ωB97X-D3(BJ) run on the gas-phase ligand exchange RhF6 + SiH2I2 → RhF5I + SiH2FI finished: Si-F bond length in the second product (bond formed by the reaction) = 1.60 Å, second-product Mayer bond order for the newly created Si–F bond = 1.11, charge on the silicon centre in the second product by Hirshfeld partitioning = 0.39 e